DFT results

compound; symmetry; theory; remark; energy of mixing from ZrTiF6 and ZrTiCl6 in the Fm-3m structure [meV/atom]
ZrTiClF5; I4mm, no. 107; SOGGA; "not the ground state; doubtful: it includes the strain energy of another functional's geometry"; 29.84